thermal ALD of molybdenum films on Mo(110) from MoI4, with O2 as the second reactant, doses: 10 Pa for 2 s then 100 Pa for 10 s, with 5 s purges by a mean-field microkinetic model on optB88-vdW//rev-vdW-DF2 (worse than guessing on published processes) (remark: this model missed its lab check; saturation is unsure, as dense layers rebuild the surface; no growth of Mo, with solid MoO2 favoured; that may be false, as this functional puts deposition too far uphill) => net Mo growth per cycle (100 °C) 0.00 atoms/nm², net Mo growth per cycle (200 °C) 0.00 atoms/nm², net Mo growth per cycle (300 °C) 0.00 atoms/nm², net Mo growth per cycle (400 °C) 0.00 atoms/nm²